Task: estimate the r2SCAN result for an O atom (bonded to 2 In and 1 Ga; 3.77 Å from the defect) at an O vacancy (charge 0; the missing O was bonded to 1 In and 2 Ga; nearest metals Ga at 1.6 Å, In at 2.2 Å, Ga at 3.1 Å, Ga at 3.7 Å and In at 3.8 Å) in amorphous In-Ga-O with In:Ga = 1:1 (remark: such values missed their lab check; a learned potential made the glass).
Answer: nuclear quadrupole coupling constant C_Q of ¹⁷O 4.82 MHz and EFG asymmetry parameter η 0.77

Task: estimate the HSE06 on r2SCAN geometries result for an O atom (bonded to 2 In and 1 Zn; 3.55 Å from the defect) at an O vacancy (charge +2; the missing O was bonded to 2 Ga and 2 Zn; nearest metals Ga at 2.1 Å, Zn at 2.2 Å, Zn at 2.3 Å, Ga at 2.3 Å and In at 3.4 Å) in InGaZnO₄ quenched into the amorphous state at 3 K ps⁻¹ (remark: such values missed their lab check; a learned potential made the glass).
Answer: nuclear quadrupole coupling constant C_Q of ¹⁷O 5.69 MHz